Calculated properties

1. CoPO3F·3H2O [P-1, no. 2]: r2SCAN+U+rVV10 stiffness matrix element C45 0.6 GPa, stiffness matrix element C46 -4.4 GPa, stiffness matrix element C56 -6.8 GPa
2. yttrium scandium gallium carbide (Y2ScGaC) [P4/mmm, no. 123]: r2SCAN stiffness matrix element C11 207 GPa, stiffness matrix element C12 24.0 GPa, stiffness matrix element C13 38.3 GPa, stiffness matrix element C33 202 GPa, stiffness matrix element C44 74.2 GPa, stiffness matrix element C66 62.2 GPa
3. K6U2Mo4O21 [P-1]: r2SCAN stiffness matrix element C11 47.8 GPa, stiffness matrix element C12 23.6 GPa, stiffness matrix element C13 16.2 GPa, stiffness matrix element C22 57.8 GPa, stiffness matrix element C23 16.0 GPa, stiffness matrix element C33 72.9 GPa
4. intermetallic CaPd4In2Sn [R-3m, no. 166]: r2SCAN stiffness matrix element C11 154 GPa, stiffness matrix element C12 81.9 GPa, stiffness matrix element C13 79.7 GPa, stiffness matrix element C33 136 GPa, stiffness matrix element C44 19.2 GPa, stiffness matrix element C14 -5.7 GPa